Computed values

According to r2SCAN on HSE06 geometries, the Ta_Hf-Zr_Hf associate in HfO2 (#29) (charge -1, spin 1, about C1 symmetry, nucleus: O with 2 Hf at 2.08 to 2.09 Å and 1 Ta at 2.12 Å, 2.12 Å from the atom with the most spin) (remark: the electron may be partly the host's own) has an eQV_zz/h at the ¹⁷O nucleus of 1.97 MHz and a spin-up minus spin-down electron count in the atom's Voronoi cell of 0.064 electrons.